DFT results

At the r2SCAN+rVV10 level, C$_{8}$H$_{2}$Cu$_{2}$N$_{12}$O [C2/c, no. 15] shows a computed smallest direct band-gap energy E$_{g}$,dir of 1.05 eV.